DFT results

Task: estimate the r²SCAN result for BaRhAl2 in Cmcm.
Answer: ε_1 at 633 nm -2.2 and imaginary permittivity ε″ at 633 nm 7.7

Task: estimate the r²SCAN result for rhombohedral titanium niobium carbide (TiNbC2) in R-3m, No. 166.
Answer: ε_1 at 633 nm 5.8 and imaginary permittivity ε″ at 633 nm 8.6

Task: estimate the r²SCAN result for Zr2AlC MAX phase in P6_3/mmc, No. 194.
Answer: ε_1 at 633 nm 2.4 and imaginary permittivity ε″ at 633 nm 14

Q: What does r²SCAN give for NiCu3 in I4/mmm?
A: The ε_1 at 633 nm is -9.9 and the imaginary permittivity ε″ at 633 nm is 18.

Task: estimate the r²SCAN result for tetragonal Mg-Cu compound Mg8Cu in I4/mmm, No. 139.
Answer: ε_1 at 633 nm -33 and imaginary permittivity ε″ at 633 nm 13

Q: What does r²SCAN give for trigonal zirconium nickel gallium antimonide (Zr2Ni4GaSb) in P-3m1, No. 164?
A: The ε_1 at 633 nm is 12 and the imaginary permittivity ε″ at 633 nm is 16.

Task: estimate the r²SCAN result for tetragonal lanthanum rhodium iridium phosphide (LaRhIrP2) in P4/nmm, No. 129.
Answer: ε_1 at 633 nm 2.3 and imaginary permittivity ε″ at 633 nm 15

Task: estimate the r²SCAN result for monoclinic Zr-Ir-Zn compound Zr2IrZn in P2_1/m, No. 11.
Answer: ε_1 at 633 nm -0.35 and imaginary permittivity ε″ at 633 nm 22

Q: What does r²SCAN give for Mg2Zr2GaAl in P-6m2?
A: The ε_1 at 633 nm is 4.9 and the imaginary permittivity ε″ at 633 nm is 19.

Q: What does r²SCAN give for La2Pd4GeAs3 in P-4m2?
A: The ε_1 at 633 nm is 2.8 and the imaginary permittivity ε″ at 633 nm is 14.

Task: estimate the r²SCAN result for monoclinic Ca-Nb-Al compound CaNbAl11 in C2/m, No. 12.
Answer: ε_1 at 633 nm -14 and imaginary permittivity ε″ at 633 nm 39

Task: estimate the r²SCAN result for Nb2MnSi3 in P63/mmc.
Answer: ε_1 at 633 nm 10 and imaginary permittivity ε″ at 633 nm 25